Computed values

La3Ni4Al4 (I-43m)
functional: r2SCAN meta-GGA
average Bader volume of La: 23.3 Å^3
average Bader volume of Ni: 20.9 Å^3
average Bader volume of Al: 14.5 Å^3

CsHPO3F (P-1)
functional: r2SCAN meta-GGA
B/G ratio: 2.62
compressional wave velocity: 2.76 km s⁻¹
transverse speed of sound: 1.39 km s⁻¹
Debye velocity: 1.55 km s⁻¹
Debye temperature: 183 K
κ_min: 0.48 W m⁻¹ K⁻¹

orthorhombic CsAgS4 (P2_12_12_1, No. 19)
functional: r2SCAN+rVV10
cesium 5p occupation number per atom: 6.0
Cs 5p-band center vs. VBM (occupied states): -8.13 eV
silver 4d occupation number per atom: 9.8
Ag 4d-band center vs. VBM (occupied states): -3.38 eV
sulfur 3p occupation number per atom: 4.4
S 3p-band center vs. VBM (occupied states): -3.43 eV

rhombohedral Y2MgSnO6 (R3, No. 146)
functional: r2SCAN meta-GGA
average Bader volume of Y: 12.8 Å^3
average Bader volume of Mg: 4.7 Å^3
average Bader volume of Sn: 9.9 Å^3
average Bader volume of O: 14.2 Å^3

tetragonal MgCrPt6 (P4/mmm, No. 123)
functional: r2SCAN meta-GGA
resistivity–mean free path product along the worst axis: 14.0 ×10⁻¹⁶ Ω m²

monoclinic Ag8InSn2 (C2/m, No. 12)
functional: r2SCAN meta-GGA
plasma frequency: 5.30 eV
rms Fermi velocity ⟨v_F²⟩^(1/2): 8.48 ×10⁵ m/s
product of resistivity and mean free path: 15.8 ×10⁻¹⁶ Ω m²
minimum plasma frequency: 5.07 eV
largest intraband plasma frequency: 5.42 eV
product of resistivity and electron mean free path along the most favourable axis: 15.0 ×10⁻¹⁶ Ω m²

hexagonal tungsten telluride (WTe2) (P-6m2, No. 187)
functional: r2SCAN shifted to the HSE06 gap + spin-orbit coupling
index of refraction at 589 nm for light polarized perpendicular to the c-axis: 4.46
refractive index n in the crystallographic c direction at λ = 589 nm: 3.30

monoclinic Ag8TeSe2 (Cm, No. 8)
functional: r2SCAN meta-GGA
resistivity–mean free path product along the worst axis: 224 ×10⁻¹⁶ Ω m²

orthorhombic Lu4Zn5Ge6 (Cmc2_1, No. 36)
functional: r2SCAN meta-GGA
lutetium 5d occupation number per atom: 2.3
occupied Lu 5d band center relative to the Fermi level: -3.52 eV
lutetium 4f occupation number per atom: 14
occupied Lu 4f band center relative to the Fermi level: -5.66 eV
zinc 3d occupation number per atom: 9.9
occupied Zn 3d band center relative to the Fermi level: -8.18 eV

monoclinic Ba4SnTeI2 (P2/m, No. 10)
functional: r2SCAN+rVV10
DOS at EF: 0.13 per eV per atom

Ba4AsP2 (I-42d)
functional: r2SCAN+rVV10
nearest-neighbour bond length d(Ba–P): 3.23 angstrom
nearest-neighbour bond length d(Ba–As): 3.28 angstrom

Mg2Ni2Zn (Immm)
functional: r2SCAN meta-GGA
nickel 3d occupation number per atom: 9.1
occupied Ni 3d band center relative to the Fermi level: -1.63 eV
zinc 3d occupation number per atom: 10
occupied Zn 3d band center relative to the Fermi level: -7.28 eV

tetragonal Zr2RuPdBi2 (I-42d, No. 122)
functional: HSE06 hybrid DFT
calculated minimum direct band gap: 1.28 eV
calculated Eg^SOC: 0.91 eV
calculated Eg^dir (with SOC): 1.18 eV

CeReH9 (P63/mmc)
functional: r2SCAN meta-GGA
principal EFG component Vzz at the Re site: -0.90 ×10²¹ V/m²
ηQ(Re): 0.00
Re NQCC (absolute value): 42.0 MHz
highest Re NQR frequency: 12.6 MHz

monoclinic potassium gallium sulfate (KGa(SO4)2) (C2/m, No. 12)
functional: r2SCAN shifted to the HSE06 gap
principal refractive index at 589 nm (axis close to the bc-plane normal): 1.58
refractive index at 589 nm for light polarized along b: 1.59
refractive index at 589 nm at 9° to the c axis: 1.61

hexagonal La2Au3As3 (P6_3/mcm, No. 193)
functional: r2SCAN+rVV10
ε2^inter(0.5 eV): 13
ε2^inter(0.75 eV): 9.1
ε2^inter(1 eV): 8.7
ε2^inter(1.25 eV): 14
ε2^inter(1.5 eV): 14
ε2^inter(2 eV): 23